{"compound": "H-terminated Si(001)-(2×1) under −1.5% biaxial strain", "system": "reaction Si2H6(g) + H* → SiH3* + SiH4(g) (exchange with a surface group; the molecule's Si atom gives one of its own H atoms to the leaving group, and takes the surface's) at a surface Si atom, A = 2.29 nm² per surface cell", "method": "r2SCAN+rVV10", "length of the new Si-Si bond in the product [Å]": 2.34, "length of the new Si-H bond in the product [Å]": 1.49}